DFT-r2SCAN predicts that a (0001)-oriented film of Mg6Ir2Rh (approximately 8 Å thick, indexed in the ordered unit cell, with In on the outermost Mg sites) has a work function of 3.68 eV.
DFT-r2SCAN gives a (100)-oriented film of YZnSn2 (≈9-Å-thick layer) a work function of 3.90 eV.
DFT-PBEsol gives the BaSrRhGe (11-20) surface (R3m) (6.5 Å slab) a work function of 2.66 eV.
DFT-PBEsol predicts that the Zr2VMnGe2 (001) surface (P-4m2) (14.1 Å slab) has a work function of 3.20 eV.
HISS predicts that the Pt2Ni3Al5 (110) surface (P4/mmm) (4.2 Å slab) has a work function of 5.00 eV.
DFT-PBEsol predicts that the Rb2VCl3F (100) surface (Immm) (10.5 Å slab) (remark: not the ground state) has a work function of 2.20 eV.
HSEsol predicts that the Mg5Zn4 (100) surface (I4/mmm) (13.1 Å slab) has a work function of 3.67 eV.
DFT (LDA) predicts that a two-dimensional crystal of OsOF3 (Cmcm) (N = 2 layers) has a work function of 7.91 eV.